Computed values

| compound | symmetry | case | method | remark | result |
|---|---|---|---|---|---|
| La2BiO2 | I4/mmm | Se substituting for O, 1 in 10 | HSEsol | - | DOS near EF (about ±0.4 eV) 0.153 states/eV per atom |
| Sr2MgCu3As4 | P-4m2 | neutral missing Mg atom, 40 atoms/cell | hybrid DFT (HSE06) | - | DOS near EF (about ±0.4 eV) 0.229 states/eV per atom |
| Mn5NiS8 | I-4m2 | - | hybrid DFT (HSE06) | - | DOS near EF (about ±0.4 eV) 0.264 states/eV per atom; degree of spin polarisation around EF 97.28 %; largest local spin magnetic moment μ_spin 3.933 μ_B |
| Nb2VAu2 | I4/mmm | Mo-for-vanadium substitution, 1-in-5 replacement | HISS | - | DOS near EF (about ±0.4 eV) 0.477 states/eV per atom |
| Ga6NAs4Sb | Cm | - | MS-B86bl | - | DOS near EF (about ±0.4 eV) 0.099 states/eV per atom |
| HfTiNi2Cu2Ga2 | P-4m2 | neutral Hf vacancy, 32-atom cell | hybrid DFT (HSE06) | - | DOS near EF (about ±0.4 eV) 0.334 states/eV per atom |
| TiSn2TaSe5S3 | Pm | - | DFT (LDA) | - | DOS near EF (about ±0.4 eV) 0.295 states/eV per atom |
| Zr3Co2Au | P4/mmm | neutral missing Zr atom (13-fold site), 24 atoms/cell | DFT (r2SCAN) | - | DOS near EF (about ±0.4 eV) 0.661 states/eV per atom; degree of spin polarisation around EF 26.15 %; M_tot per cell 7.912 μ_B; largest local spin magnetic moment μ_spin 1.360 μ_B |
| AuCu2Zn | Pmmm | Ga-for-Cu substitution, 1-in-16 replacement | DFT-PBEsol | - | DOS near EF (about ±0.4 eV) 0.286 states/eV per atom |
| Pt5Ag6 | Cm | neutral missing Ag atom (site 1 of 6), 33 atoms/cell | hybrid DFT (HSE06) | - | DOS near EF (about ±0.4 eV) 0.366 states/eV per atom |
| sudovikovite (PtSe2) | - | Y-for-Pt substitution, 1-in-9 replacement | OFR2 | - | DOS near EF (about ±0.4 eV) 0.247 states/eV per atom |
| Ba5Ag2Sn | Fmmm | - | DFT-PBEsol | - | DOS near EF (about ±0.4 eV) 0.959 states/eV per atom |
| TaW3S3Se5 | Pm | - | HSE06+D3(BJ) | - | DOS near EF (about ±0.4 eV) 0.228 states/eV per atom |
| In6P2As3Sb | P3m1 | - | r²SCAN+SOC | - | DOS near EF (about ±0.4 eV) 0.435 states/eV per atom |
| Al4Hf2ZrC6 | R3m | Sn-for-Al substitution (site 3 of 4), 1-in-16 replacement | r²SCAN+SOC | - | DOS near EF (about ±0.4 eV) 0.111 states/eV per atom |
| C15 NbCr2 | Fd-3m | Cd substituting for Nb, 1 in 8 | DFT-PBEsol | - | DOS near EF (about ±0.4 eV) 0.925 states/eV per atom |
| cubic BaMoO3 | - | - | LAK | - | DOS near EF (about ±0.4 eV) 0.454 states/eV per atom |
| Mg3NbCo8 | P3m1 | - | DFT (r2SCAN) | - | DOS near EF (about ±0.4 eV) 0.848 states/eV per atom; degree of spin polarisation around EF -49.18 %; largest local spin magnetic moment μ_spin 1.850 μ_B |
| SrCaPtAl | R3m | Au-for-Pt substitution, Au doping level: 14.3% | DFT (r2SCAN) | - | DOS near EF (about ±0.4 eV) 0.744 states/eV per atom |
| RhSb3S8 | R-3m | - | HSEsol | - | DOS near EF (about ±0.4 eV) 0.332 states/eV per atom |
| IrCo3Si2 | Pmc21 | neutral Si-on-Co antisite (next to 4 Co, 4 Ir and 5 Si), 24-atom cell | hybrid DFT (HSE06) | - | DOS near EF (about ±0.4 eV) 0.163 states/eV per atom; degree of spin polarisation around EF 40.40 %; M_tot per cell 9.002 μ_B; largest local spin magnetic moment μ_spin 1.864 μ_B |
| hexagonal NbB2 | - | Ni-for-Nb substitution, 1-in-8 replacement | DFT (r2SCAN) | - | DOS near EF (about ±0.4 eV) 0.273 states/eV per atom |
| V7Co | Im-3m | Ti-for-vanadium substitution (next to 8 V), 1-in-28 replacement | hybrid DFT (HSE06) | - | DOS near EF (about ±0.4 eV) 0.916 states/eV per atom |
| VMoC | P3m1 | Re-for-Mo substitution, Re doping level: 11.1% | SOGGA11 | - | DOS near EF (about ±0.4 eV) 0.536 states/eV per atom |
| Ta2WMoSe8 | P-6m2 | neutral missing Ta atom, 36 atoms/cell | LAK | - | DOS near EF (about ±0.4 eV) 0.328 states/eV per atom |
| Ba5InGa2 | I4/mcm | neutral Ga antisite on the In site, 32 atoms/cell | DFT-PBEsol | doubtful: it relaxed to a cell whose proportions differ from the given one's by over 8% | DOS near EF (about ±0.4 eV) 1.184 states/eV per atom |
| Sc2Ge2Te5 | R3m | neutral missing Ge atom (site 2 of 2), 36 atoms/cell | r²SCAN+rVV10 | - | DOS near EF (about ±0.4 eV) 0.222 states/eV per atom |
| Co3Sn7 | Im-3m | - | DFT (LDA) | - | DOS near EF (about ±0.4 eV) 0.483 states/eV per atom |
| Zr6NO | P-31c | B-for-O substitution, 1-in-4 replacement | DFT (r2SCAN) | - | DOS near EF (about ±0.4 eV) 0.697 states/eV per atom |
| Cr2GaC MAX phase | - | Pb-for-Ga substitution, Pb doping level: 12.5% | HISS | - | DOS near EF (about ±0.4 eV) 0.211 states/eV per atom; degree of spin polarisation around EF 46.17 %; largest local spin magnetic moment μ_spin 3.036 μ_B |
| Mg5YAg6 | P2/m | - | DFT-PBEsol | - | DOS near EF (about ±0.4 eV) 0.344 states/eV per atom |
| CoNi7 | P-6m2 | - | DFT (r2SCAN) | - | DOS near EF (about ±0.4 eV) 1.341 states/eV per atom; degree of spin polarisation around EF -78.91 %; largest local spin magnetic moment μ_spin 2.054 μ_B |